compound & space group & case & functional & remark & result \\
\hline
cubic La$_{6}$Pd$_{13}$Zn$_{4}$ & Im$\bar{3}$m & - & PBEsol & - & density of states within about 0.4 eV of the Fermi level 0.383 states/eV per atom \\
cubic BaCaMgZn & F$\bar{4}$3m & - & MGGAC & - & density of states within about 0.4 eV of the Fermi level 0.807 states/eV per atom \\
rhombohedral LaZnPS(11$\bar{2}$0) surface & R$\bar{3}$m & 8.6-Å-thick slab & HISS & - & calculated band gap 2.50 eV \\
Hf3ZrS3Se5 & P1 & Cl substituting for Se (site 1 of 5), 1 in 10 & B3LYP & doubtful & net spin moment of the cell 0.499 μB; largest spin moment on one atom 0.089 μB \\